DFT results

HSE06//r2SCAN+rVV10 run on initially bare Si(100), with buckled dimers (p(2×2)), after adsorbing 8.5 I per nm², reaction HI(g) → I(surface) + 1/2 H2(g), 1.18 nm² cell (remark: r2SCAN+rVV10 missed its lab check on metals; a rebuilt layer, which a real surface needn't reach) finished: mean reaction energy between zero coverage and this coverage = -1.11 eV
rev-vdW-DF2 run on one palladium atom incorporated in MnP-type RhSi at the silicon lattice site 1.4 Å below the (011) surface terminated by silicon, axes b < a < c, Pd relaxes off the site (remark: this method missed its lab check on pure metals) finished: Pd-for-Si substitution energy vs. solid palladium and silicon = 2.53 eV, E_seg (vs. equivalent site 4.2 Å deep, negative when this site is preferred) = -0.48 eV
RPBE run on Cl replacing Co at the coincidence-site interface joining the (001) face of B20 CoSi to the (0001) face of Ru, one solute atom per 0.96 nm², matched at 5:15 surface cells, rotated by 11.6°, Ru strained by 2.5% and -1.4% (remark: not checked against measurements; an idealized interface, with no sites tried inside the Ru; the interface was relaxed in a higher electronic state) finished: E_seg,min (from a substitutional site in bulk CoSi, negative if bound) = -2.67 eV
rev-vdW-DF2 with HSE06 band edges run on ordered In0.25Al0.75P (space group P-43m, #215), point defect B(P), an ordered alloy, with the pure elements as reservoirs (remark: not checked against measurements) finished: energy of defect formation with the Fermi level at the gap centre = 3.29 eV, most stable charge state with the Fermi level at midgap = -2 e
DFT-r2SCAN run on amorphous In-Ga mixed oxide with a molar In-to-Ga ratio of 1:2, In atom (bonded to 5 O; 2.74 Å from the defect) at an O vacancy with one H 3.4 Å away (charge +1; as H on metal; the missing O was bonded to 1 In and 3 Ga; the metals nearest to the vacant site are Ga at 1.8 Å, Ga at 2.0 Å, Ga at 2.2 Å, In at 2.7 Å and Ga at 3.3 Å) (remark: not checked against measurements; a learned potential made the glass; without the cell's charged background, about 0.2 eV higher per unit of positive charge; with the core hole its sign may differ) finished: initial-state indium 1s core-electron binding energy minus its mean value in the film without defects = -0.16 eV, defect-induced initial-state shift in the In 1s binding energy of the same atom = 0.12 eV
ωB97M-V/SMD//B3LYP-D4 run on TS2 for cleavage of the Ti–O bond of the TiO2 model cluster Ti(OH)3-OTi(OH)3 by HF in water, no further explicit waters, etchant at 1 mol/L, a path on which the metal first binds the new group; at this point: 2 H transfers finished: Ti(central)–O(leaving) Wiberg index = 0.62, IAO atomic charge at the Ti centre = 1.48 e, leaving-oxygen IAO charge = -0.81 e
DFT-r2SCAN run on amorphous Ga-Zn mixed oxide with a molar Ga-to-Zn ratio of 1:1, H atom (neighbours Ga at 1.55 Å (which has 4 O), Zn at 2.11 Å (4 O); nearest O at 2.31 and 2.49 Å) at interstitial H (charge -1; as H on metal; nearest metals Ga at 1.5 Å, Zn at 2.1 Å, Ga at 2.7 Å, Zn at 2.9 Å and Ga at 3.1 Å) (remark: such values missed their lab check, which had only other elements; a learned potential made the glass; usually not the lowest form at this charge) finished: ²H quadrupolar coupling constant (C_Q) = 0.086 MHz, asymmetry parameter η of the electric field gradient tensor = 0.05
DFT-r2SCAN run on substitutional Co on Al sites at the NiAl(110)/TaN(0001) interface (WC-type TaN, Ta-terminated), one solute atom per 1.51 nm², matched at 13:20 surface cells, rotated by 16.1°, TaN strained by 1.5% and -0.6% (remark: not checked against measurements; an idealized interface, with no sites tried inside the TaN; the host has moments that may be an artifact; its electronic state is unsure; the conductor would break within itself first) finished: ΔE_seg (substitutional site in bulk NiAl → TaN fracture surface, < 0 if bound) = 1.13 eV
DFT-HSE06 run on zinc-blende carborundum, V(Si)–P(Si), 3C polytype, charge 0, spin 3/2, about Cs symmetry (remark: such values missed their lab check; not corrected for spin contamination; values under 150 MHz may be the supercell's) finished: spin-spin dipolar zero-field splitting parameter D = 591 MHz, magnitude of the transverse zero-field splitting from dipolar spin-spin coupling alone = 8 MHz
optB88-vdW//rev-vdW-DF2 run on splitting of Rh(CH2CHCH2)(CO)2* into co-products Rh(CH2CHCH2)(CO)* and CO* on the (100) face of rhodium (remark: this method puts whole depositions too far uphill) finished: ΔE of reaction with adsorbates at infinite separation = -0.27 eV
HSE06 on r2SCAN geometries run on amorphous In-Ga oxide (In:Ga = 1:5), Ga atom (bonded to 5 O at 1.83 to 2.19 Å), defect-free, quenched sample 3 (remark: such values missed their lab check; a learned potential made the glass) finished: ⁷¹Ga C_Q = 19.0 MHz
harmonic transition-state theory on rev-vdW-DF2 run on reaction Ti(CH3)2Cp2* → Ti(CH2)(CH3)Cp2* + H* on Si-terminated C54-TiSi2(111) precovered with 17.6 Ti per nm², 1.82 nm² cell (remark: this method missed its lab check on clean surfaces' barriers; the program warned about an electronic state; it may split as it lands; may be too fast, as any rise to the separated fragments isn't counted) finished: log₁₀ of the forward rate constant k_f (s⁻¹) at 200 °C = 10.9, log₁₀ of the forward rate constant k_f (s⁻¹) at 300 °C = 11.2, log₁₀ of the forward rate constant k_f (s⁻¹) at 400 °C = 11.5
rev-vdW-DF2 run on Ta(CH3)3Cl2* + H* → Ta(CH3)2Cl2* + CH4* on Al-terminated Al3Ta(110) with a H precoverage of 17.2 per nm², 1.4 nm² cell (remark: this method missed its lab check on clean surfaces' barriers; the surface itself rearranges; the layer rearranges into a higher form than its reference, and a lower one may exist; the barrier may be too high, as the path starts above the reactants' lowest state; the search may have missed a lower arrangement of the layer; may include a further rebuilding of the surface) finished: E_TS − E_IS, with the reactants adsorbed separately as the initial state = 2.69 eV
DFT-r2SCAN run on C-type yttrium(III) oxide, point defect O(i), net spin 0 μB at charge 0 and 1 μB at charge -1, in a metastable form at charge 0 (remark: one charge is never the lowest (negative U); one vibration describes it poorly; from an extrapolated curve; such values missed their lab check) finished: Huang–Rhys factor S for relaxation in charge state 0 from the geometry of charge state -1 = 43, Huang–Rhys factor S for relaxation in charge state -1 from the geometry of charge state 0 = 120
ωB97M-V//ωB97X-D3(BJ) run on intermediate of the gas-phase ligand exchange Ir(cod)Cp + AlH3 → IrH(cod) + AlH2Cp, singlet, with both the old and the new bonds; cod: 1,5-cyclooctadiene (remark: not checked against measurements) finished: ΔH_298 with respect to the isolated reactants = -66.1 kJ mol⁻¹
RPBE//rev-vdW-DF2 run on Ir(CH2CHCH2)3 adsorbed on Ir(111) precovered with 1.9 CH2CHCH2 per nm², 1.61 nm² cell (remark: the same calculation in rev-vdW-DF2 missed its lab check on clean surfaces) finished: adsorbate binding energy (negative = attractive) = 1.31 eV